{"formula": "Ti₂TaRu₃", "sg": "Cmmm", "xc": "vdW-DF3-opt1", "average DOS within approximately ±0.2 eV of the Fermi level [states/eV per atom]": 0.679}